DFT results

TASK run on oxygen vacancy near the interface of silicon (001) with HfO₂, interface 2 (bottom Si(001) face against a-HfO₂), d = 5.2 Å into the HfO₂, site bonded to 3 Hf atoms (remark: one site in one model; shallow levels aren't counted; the defect moves or rebonds away from this site; a nearby site is lower; a lower structure may be missing) finished: charge state stable for all Fermi levels in the Si band gap = 2 e
HISS run on Si dangling bond (backed by two Si and one O) with added F near the interface of HfO2/nitrided SiO2 on Si(001), 0.4 Å deep in Si, interface 4, bottom Si(001)/SiO₂ interface (remark: one site in one model; shallow levels aren't counted; a lower structure may be missing) finished: charge state stable for all Fermi levels in the Si band gap = 0.00 e
r²SCAN run on an O dangling bond (backed by one Si) with added H near the interface of SiO2 on Si(001) (model 2), 3.8 Å into the amorphous SiO2 from interface 2 (remark: one site in one model; shallow levels aren't counted; a lower structure may be missing) finished: charge state stable for all Fermi levels in the Si band gap = 0.00 e
r²SCAN run on Si DB with N_2O backbonding near the Si₂N₂O/Si(001) interface, distance from interface 1 into the amorphous Si₂N₂O: 3.5 Å (remark: one site in one model; shallow levels aren't counted) finished: charge state stable for all Fermi levels in the Si band gap = 0.00 e
HSE run on Si₄O₅N₂ on Si(001), Si dangling bond (backed by three Si, a centre of the Pb family) with added H near the interface, 0.9 Å from interface 1 on the Si side (remark: one site in one model; shallow levels aren't counted; a lower structure may be missing) finished: charge state stable for all Fermi levels in the Si band gap = 0.00 e
HSE run on complex of added H and an N dangling bond (two Si nearest neighbors) in the vicinity of the Si₃N₄/Si(001) interface, 0.1 Å from interface 2 on the Si side (remark: one site in one model; shallow levels aren't counted; a lower structure may be missing) finished: charge state stable for all Fermi levels in the Si band gap = 0.00 e